Computed values

## a-In–Ga–Zn–O with cation ratio In:Ga:Zn = 2:1:1, Ga atom (bonded to 4 O at 1.80 to 1.89 Å), quenched sample no. 4, free of defects
r2SCAN with semicore states results
remark: such values missed their lab check; a learned potential made the glass
C_Q(⁷¹Ga): -20.9 MHz

## the gas-phase dissociative ionization e⁻ + SiBrI → SiBr + I⁺ + 2 e⁻
ωB97M-V//ωB97X-D3(BJ) results
remark: not checked against measurements
thermochemical reaction threshold ΔE(0 K): 13.20 eV

## InGaZnO$_4$ in a low-density amorphous state at 4.75 g/cm³, O atom (neighbours Ga at 1.82 Å (which has 4 O), Zn at 1.97 Å (4 O), Zn at 2.03 Å (4 O); H at 2.29 Å; 2.29 Å from the defect) at an O vacancy holding one H (charge -1; as H on metal; the missing O was bonded to 3 In; nearest metals In at 1.6 Å, In at 1.9 Å, In at 2.1 Å, Zn at 3.0 Å and Zn at 3.3 Å)
HSE06 on r2SCAN geometries results
remark: such values missed their lab check; a learned potential made the glass; it may ionize in a larger cell; metals trap two of the electrons, and in HSE06 such forms are almost never as stable as charge +1; the sign means little, as η is near 1
¹⁷O quadrupolar coupling constant C_Q: 5.28 MHz
asymmetry parameter η of the electric field gradient tensor: 0.90

## clean (100)-oriented TiN surface, reaction pyrrole → NC4H4* + H* (by N-H scission, with the H going to the surface's N), 1.16 nm² periodic slab, gas held at 10 Pa
transition-state theory on r2SCAN+rVV10 results
remark: this method missed its lab check on sticking probabilities; the product can fall back, so it assumes a further step that takes 1 s
log10 of the net rate per site in s⁻¹ at 150 °C, ignoring competing reactions: -5.8
log10 of the net rate per site in s⁻¹ at 250 °C, ignoring competing reactions: -7.1
log10 of the net rate per site in s⁻¹ at 350 °C, ignoring competing reactions: -8.0
log10 of the net rate per site in s⁻¹ at 450 °C, ignoring competing reactions: -8.5